Simulation summary

cubic MoRb4S4 [P-43m, no. 215] was studied in PET-OMat-S (machine-learned potential), where its GH equals 7.23 GPa, its Young's modulus (Voigt–Reuss–Hill average) equals 18.29 GPa, its elastic stiffness coefficient c11 equals 24.21 GPa, its elastic stiffness coefficient c12 equals 7.30 GPa, its elastic stiffness coefficient c44 equals 6.51 GPa and its Voigt-Reuss-Hill Poisson ratio ν_VRH equals 0.265.